Computed values

crystal; method; remark; E_GB [J m⁻²]; excess volume per area, ΔV/A [Å]
the Σ5 (310)[001] symmetric tilt grain boundary in rock-salt TaC; DFT-r2SCAN; not checked against measurements; 2.059; 1.33